Computed values

compound & space group & method & theoretical width of the largest electronic gap close to E_F [eV] & theoretical HOMO-LUMO energy gap ΔE_HL [eV] \\
\hline
rhombohedral Te4O9 & R-3, no. 148 & DSH & 4.196 & 4.196 \\